strontium fluoride (SrF2) (Fm-3m, no. 225), fluorite-type structure, in shear on (001) along [100], other stresses relaxed | r²SCAN (remark: past the first instability in r2SCAN) | d_min(F–F) at peak stress (neighbor pairs of the unstrained lattice): 2.69 Å | length of the longest original F–F bond at the stress maximum: 3.35 Å | smallest strontium–fluorine separation at maximum stress between atoms that were neighbours at zero strain: 2.38 Å | d_max(Sr–F) at peak stress over pairs that are neighbors at zero strain: 2.85 Å